At the r2SCAN level, the (10-11) surface of TiO2 in P3121 (3.9 Å film) shows a surface energy of 0.59 J/m2. Experiment gives TiO2 (rutile, P42/mnm) a mean surface energy of 2.2 J/m² (surface enthalpy).

At the PET-OMAD-S+D3(BJ) (machine-learned potential) level, the (101̄0) facet of Ga₅AlN₆ (gallium aluminum nitride) in P31m (thickness t = 9.5 Å) shows a surface energy of 2.27 J/m2.

At the PBEsol level, the intermetallic Fe₃Co₃NiPd₂(101̄0) surface in P31m (thickness t = 7.7 Å) (remark: doubtful) shows a surface energy of 2.23 J/m2.

At the rev-vdW-DF2 level, the (001) facet of ZrTi₂N₃ (zirconium titanium nitride) in Immm (thickness t = 9.3 Å) shows a surface energy of 3.13 J/m2.